DFT (r2SCAN) predicts that SrRe2O8 (P-3m1) has a formation enthalpy of -2.17 eV/atom.
DFT (r2SCAN) predicts that C1 N1 Zr4 (Imma, orthorhombic) has a formation enthalpy of -1.03 eV/atom.
DFT (r2SCAN) gives SrPtSn (Pnma) a formation enthalpy of -0.94 eV/atom.
DFT (PBEsol) predicts that In9 La11 Rh4 (Cmmm, orthorhombic) has a formation enthalpy of -0.64 eV/atom.
r²SCAN+rVV10 gives Ag2 Li6 Sn1 (R-3m, rhombohedral) a formation enthalpy of -0.24 eV/atom.
r²SCAN+rVV10 gives Y2BeC2 (I4/mmm) a formation enthalpy of -0.42 eV/atom.
DFT (r2SCAN) predicts that Ga2 Ge3 N8 Zn3 (P-4, tetragonal) has a formation enthalpy of -0.40 eV/atom.
DFT (r2SCAN) gives Au5 In1 Pr3 (Pmn21, orthorhombic) a formation enthalpy of -0.82 eV/atom.
DFT (r2SCAN) predicts that Au1 Si1 (Pnma, orthorhombic) has a formation enthalpy of 0.12 eV/atom.
DFT (r2SCAN) gives Cu8 Sn4 Sr3 (P63mc, hexagonal) a formation enthalpy of -0.28 eV/atom.
DFT (r2SCAN) predicts that In3 Ti5 (P4/mmm, tetragonal) has a formation enthalpy of -0.22 eV/atom.
DFT (r2SCAN) predicts that Hf3Ti7Ga3Sb3 (P-62m) has a formation enthalpy of -0.56 eV/atom.
hybrid DFT (HSE06) predicts that BaPdF4 (I4/mcm) has a formation enthalpy of -2.77 eV/atom.
DFT (r2SCAN) predicts that Ge3 La2 Rh1 (P6/mmm, hexagonal) has a formation enthalpy of -0.97 eV/atom.
optB86b-vdW predicts that PbTe3 (P21/m) has a formation enthalpy of -0.09 eV/atom.
hybrid DFT (HSE06) predicts that CaZn7O8 (P3m1) has a formation enthalpy of -1.69 eV/atom.